Simulation summary

Q: What does r²SCAN give for the (211) Lu<sub>4</sub>Ge<sub>3</sub> surface in I-43d, no. 220?
A: The γ<sub>surf</sub> is 1.4 J/m2.

Task: estimate the r2SCAN+rVV10 result for Pb<sub>3</sub>Bi<sub>4</sub>Te<sub>6</sub> in R-3m, no. 166.
Answer: volume per atom 34 Å3/atom

Q: What does r²SCAN give for SnB<sub>6</sub> in P-3m1, no. 164?
A: The Wulff-averaged surface energy is 1.22 J/m2, the surface area fraction of the dominant form on the equilibrium crystal shape is 40 %, the ECS flatness is 1.51, the degree of elongation of the equilibrium particle shape is 1, the sphericity Ψ of the equilibrium particle shape is 0.88 and the formation energy of a 5 nm nanoparticle is 0.197 eV atom⁻¹.

Task: estimate the r²SCAN result for TaVO<sub>5</sub> in Pnma, no. 62.
Answer: r2SCAN-calculated ε<sub>inf</sub> 4.38

Task: estimate the r²SCAN result for Gd<sub>8</sub>Si<sub>4</sub>O<sub>19</sub> in P2<sub>1</sub>, no. 4.
Answer: formation enthalpy -3.5 eV atom⁻¹

Q: What does r2SCAN+rVV10 give for CaBi<sub>2</sub>Se<sub>4</sub> in R-3m, no. 166?
A: The volume per atom is 28 Å3/atom.

Task: estimate the r²SCAN result for the (013) CoIr<sub>2</sub> surface in Immm, no. 71.
Answer: E<sub>vac</sub> − E<sub>F</sub> 5.3 eV

Q: What does GGA-PBEsol give for Ti<sub>2</sub>Fe<sub>4</sub>AlSiH in Pmmm, no. 47?
A: The rigidity modulus is 139 GPa and the Young's modulus is 346 GPa.